DFT results

According to r2SCAN, intermetallic Ti₃MoFe₄ (Im3̄m, no. 229) has a ΔH_f of -0.09 eV atom⁻¹. At the r2SCAN level, ordered Rb₀.₅Li₀.₅Cl (Cmcm, no. 63) (metal: Li, start: crystal) shows a reductive stability limit versus lithium metal of 0.00 V, a Li capacity of the first reduction step of 0 mAh/g, an oxidative stability limit versus lithium of 3.96 V, a first-step Li extraction capacity of 109 mAh/g and a width of the electrochemical stability window vs. Li of 3.96 V.